Calculated properties

[r²SCAN] Yb2Pd3Ga9 (C2/c): R at λ = 450 nm = 64 %, R at λ = 550 nm = 64 %, R at λ = 633 nm = 62 %, R at λ = 650 nm = 62 %